Simulation summary

When the reaction imidazole → N2C3H3* + H* (by N-H scission, opening one of the surface's Si-O bonds) on amorphous SiO2 with 4.1 OH/nm² (1.45 nm² supercell) is calculated with HSE06-D3(BJ)//r2SCAN+rVV10 (remark: not checked against measurements; one patch of a glass that a learned potential made; the slab has a lower form), the reaction energy (from the separated reactants to the adsorbed products) is -0.10 eV.
We ran RPBE//rev-vdW-DF2 on the reaction RuO(chd)* → Ru(chd)* + O* on Ru(0001) (chd: 1,3-cyclohexadiene) (remark: this method puts whole depositions too far uphill) and found that its reaction energy (each species adsorbed separately) is -0.66 eV.
We ran r2SCAN+rVV10//rev-vdW-DF2 on the reaction H2O* → OH* + H* on Mo(321) (remark: not checked against measurements) and found that its reaction energy (each species adsorbed separately) is -1.91 eV.
When the etch step SOCl2(g) → Cl (on 3 Mo) + SOCl (near the surface, with no covalent bond to it) (SOCl2 breaking its S-Cl bond) on monolayer MoS2, with one top S in 16 missing (1.40 nm² surface cell) is calculated with rev-vdW-DF2//r2SCAN+rVV10 (remark: not checked against measurements; the path was followed in a higher electronic state), the reaction energy (from the separated reactants to the product) is -1.08 eV.
We ran optB88-vdW//rev-vdW-DF2 on the W(110) surface reaction step WOF4(s) + AlH3(s) → AlH3F(s) + WOF3(s), with (s) denoting an adsorbed surface species (remark: this method puts whole depositions too far uphill) and found that its reaction energy (each species adsorbed separately) is -1.71 eV.
We ran r2SCAN+rVV10//rev-vdW-DF2 on the reaction Hf(N(CH3)2)(NH)* → Hf(NH)* + N(CH3)2* on Hf/N-terminated HfN(100) (remark: this method puts whole depositions too far uphill; the program warned about an electronic state) and found that its reaction energy (each species adsorbed separately) is 1.16 eV.
We ran optB88-vdW//rev-vdW-DF2 on the reaction Al(acac)(CH3)* → Al(CH3)* + acac* on Rh(111) (acac: acetylacetonate) (remark: this method puts whole depositions too far uphill) and found that its reaction energy (each species adsorbed separately) is 1.08 eV.
We ran rev-vdW-DF2//r2SCAN+rVV10 on the etch step (*N)2SiF2 + HF(g) → (*N)SiF3 + *NH (HF breaking the Si-N back bond; once the site has reacted with 1 HF; the site also has a dative bond to *NH) on amorphous Si3N4 with NH2 and NH surface densities of 4.3 and 4.3 nm⁻² (at the Si that starts bonded to F at 1.64, F at 1.68, N at 1.86, N at 1.96 and N at 1.97 Å, whose 1.86 Å bond breaks, 1.16 nm² cell) (remark: not checked against measurements; its edge-sharing tetrahedra may be unusually reactive; one patch of a glass that a learned potential made; one site of one small amorphous model; the surface is metastable, as it has a lower form) and found that its reaction energy (from the separated reactants to the product) is -0.65 eV.
When the reaction Hf(MeCp)2Me(OMe) → Hf(MeCp)2(OMe)* + Me* (Hf(MeCp)2Me(OMe) = methoxo(methyl)bis(methylcyclopentadienyl)hafnium) on bare TiN(100) (1.16 nm² cell) is calculated with RPBE//r2SCAN+rVV10 (remark: not checked against measurements), the reaction energy (from the separated reactants to the adsorbed products) is 1.57 eV.